HSE06 gives a defect pair of a missing Al atom and H in an interstitial position in α-aluminum oxide (charge -1, spin 1/2, about C1 symmetry, nucleus: O with 4 Al at 1.86 to 2.08 Å, 2.29 Å from the atom with the most spin) a spin-up minus spin-down p occupation in the atom's PAW sphere of 0.127 electrons. HSE06 predicts that a missing Ga atom in wurtzite gallium nitride (charge 0, spin 3/2, about C3v symmetry, nucleus: N with 3 Ga at 1.92 Å, with the most spin, mean of 4 alike) has a spin-up minus spin-down p occupation in the atom's PAW sphere of 0.445 electrons.